First-principles data

Within GGA-PBEsol, a neutral Se-on-Si antisite in Y8Si3Te3Se (R-3m) (30-atom cell) is found to have a density of states within about 0.4 eV of the Fermi level of 0.424 states/eV per atom.
A neutral Ir vacancy in Ru2IrSi3 (P4/mmm) (24-site supercell) was studied in DFT-LDA, where its density of states within about 0.4 eV of the Fermi level equals 0.278 states/eV per atom.
Within GGA-PBEsol, a neutral Au vacancy (8-fold site) in Sc6Au5Ga (C2/m) (36-site supercell) is found to have a density of states within about 0.4 eV of the Fermi level of 0.785 states/eV per atom.
A neutral Ti-on-Ir antisite in Ti3Ir2CuGaAl2 (Amm2) (27-atom cell) was studied in r2SCAN meta-GGA, where its density of states within about 0.4 eV of the Fermi level equals 0.533 states/eV per atom.
Within HSE06 hybrid DFT, Ti at the Zr position (site 2 of 2) in Zr3V2C5 (R-3m) (site fraction 1/12) (remark: doubtful: the cells may differ in a second way, such as a distortion that only some of them made, so their differences needn't come from the stated change) is found to have a density of states within about 0.4 eV of the Fermi level of 0.156 states/eV per atom.
Within HSE06 hybrid DFT, Ti2RhPtCu2Al2 (P-4m2) is found to have a density of states within about 0.4 eV of the Fermi level of 0.432 states/eV per atom.
Mg at the Bi position (site 1 of 3) in HfZr3Bi4 (Pmmn) (site fraction 1/16) was studied in r2SCAN meta-GGA, where its density of states within about 0.4 eV of the Fermi level equals 0.555 states/eV per atom.
Within r²SCAN+SOC, W6Mo (Fmmm) is found to have a density of states within about 0.4 eV of the Fermi level of 0.439 states/eV per atom.
Within r2SCAN meta-GGA, Co substituting for Ni in Li2NiIn (F-43m) (12.5% Co) is found to have a density of states within about 0.4 eV of the Fermi level of 0.441 states/eV per atom, a spin polarisation near the Fermi level of -0.75 %, a net spin moment of the cell of 1.882 μB and a largest spin moment on one atom of 1.828 μB.
A neutral Br vacancy (site 2 of 2) in WTlOBr4 (C2/m) (28-site supercell) was studied in GGA-PBEsol, where its density of states within about 0.4 eV of the Fermi level equals 0.590 states/eV per atom.
As at the Cd position in CdSe (Fm-3m) (site fraction 1/16) was studied in HSE06 hybrid DFT, where its density of states within about 0.4 eV of the Fermi level equals 0.093 states/eV per atom.
A neutral Rh vacancy (11-fold site) in CaRh6Ge3Sb (P-6m2) (33-atom cell) was studied in optB88-vdW, where its density of states within about 0.4 eV of the Fermi level equals 0.417 states/eV per atom.
Au at the Ge position in Fe13Ge3 (Pm-3m) (site fraction 1/6) was studied in GGA-PBEsol, where its density of states within about 0.4 eV of the Fermi level equals 0.969 states/eV per atom, its spin polarisation near the Fermi level equals -13.44 %, its net spin moment of the cell equals 52.72 μB and its largest spin moment on one atom equals 2.491 μB.
Within GGA-PBEsol, Nb5Pd4As4 (I4/m) is found to have a density of states within about 0.4 eV of the Fermi level of 0.508 states/eV per atom.
Within r2SCAN meta-GGA, Al at the Ge position in W3MoGe2Si6 (C2/m) (25% Al substitution) is found to have a density of states within about 0.4 eV of the Fermi level of 0.189 states/eV per atom.
Within GGA-PBEsol, a neutral Ta antisite on the Hf site (site 2 of 3) in Hf5Ta2C7 (P-1) (28-site supercell) is found to have a density of states within about 0.4 eV of the Fermi level of 0.228 states/eV per atom.
Within GGA-PBEsol, Ag at the Pt position in LaPtCu4 (P-6m2) (site fraction 1/6) is found to have a density of states within about 0.4 eV of the Fermi level of 0.491 states/eV per atom.
D019 MoCo3 (P63/mmc) was studied in LDA (VWN), where its density of states within about 0.4 eV of the Fermi level equals 1.026 states/eV per atom and its largest spin moment on one atom equals 0.000 μB.
Within WC, Hf at the Zr position (11-fold site) in Zr6AuBi2 (P31m) (site fraction 1/18) is found to have a density of states within about 0.4 eV of the Fermi level of 0.768 states/eV per atom.
Within MGGAC, Co at the Cu position in Cu2Al3 (P-3m1) (site fraction 1/12) is found to have a density of states within about 0.4 eV of the Fermi level of 0.240 states/eV per atom.
Cu3Au-type Pt3In was studied in HSE06 hybrid DFT, where its density of states within about 0.4 eV of the Fermi level equals 0.554 states/eV per atom.
Bi at the Sn position (site 3 of 3) in AuCu7Sn8 (P2/m) (site fraction 1/16) was studied in HSE06 hybrid DFT, where its density of states within about 0.4 eV of the Fermi level equals 0.292 states/eV per atom.
Within HSE06 hybrid DFT, Sc5Pd2Au (I4/mcm) is found to have a density of states within about 0.4 eV of the Fermi level of 0.745 states/eV per atom.
Within r²SCAN+D3(BJ), Zr3O2Se3Te (Cm) is found to have a density of states within about 0.4 eV of the Fermi level of 0.180 states/eV per atom.